Simulation summary

formula, functional, remark, "common logarithm of an upper bound to k in s⁻¹ at 300 °C, N₂ bath gas at 100 Pa"
gas-phase reaction CH3CH2N(CH3)CH3 → CH3CH2NCH3 + CH3, a collision-limit estimate on ωB97M(2)//PBE0-D3(BJ) with Lindemann falloff, not checked against measurements, -10.8